First-principles data

[r²SCAN] BaZn2S3 (space group P42/mnm): ρ = 4.48 g cm⁻³, energy relative to competing phases = 73 meV atom⁻¹, cohesive energy (E_coh) = 3.71 eV atom⁻¹
[r²SCAN] monoclinic MoLa₂O₆(110) (space group P2₁/c, no. 14): ionization potential (IP) = 6.33 eV
[r²SCAN] orthorhombic Al₂NbTi₂ (space group Cmmm, no. 65): mean atomic volume = 16.6 A^3/atom
[r2SCAN+rVV10] SnGeO4 (space group P21/c): mean atomic volume = 10.6 A^3/atom
[derived from VASP (BEEF-vdW) and from the RPA on formation and cohesion (on r2SCAN's orbitals)] Cu3AlTe4 (space group I-42m): absolute deviation of the functional's formation energy E_f from the RPA value = 0.05 eV atom⁻¹
[r²SCAN] Rb3IrO4 (space group I4/mmm): bulk modulus B0 = 37 GPa
[r²SCAN] tetragonal AgCu₂Ir (space group P4/nmm, no. 129): calculated energy band gap = 0.00 eV
[r2SCAN+U+rVV10] triclinic Sn₂Mn₂O₅ (space group P1̄, no. 2): calculated energy band gap = 1.64 eV
[r²SCAN] tetragonal ZnPdMn(101) (space group P4/mmm, no. 123): E_surf = 1.57 J m-2
[r²SCAN] monoclinic CrY₆Ge (space group C2/m, no. 12): ρ = 4.74 g cm⁻³, energy relative to competing phases = 93 meV atom⁻¹, cohesive energy (E_coh) = 4.23 eV atom⁻¹, N(EF) = 0.68 per eV per atom
[r2SCAN+rVV10] orthorhombic TaGa₂Te₅ (space group Amm2, no. 38): mean atomic volume = 27.4 A^3/atom
[r²SCAN] orthorhombic Co₃ThY₅C₆ (space group Imm2, no. 44): net magnetic moment μ = 0.00 Bohr magnetons per atom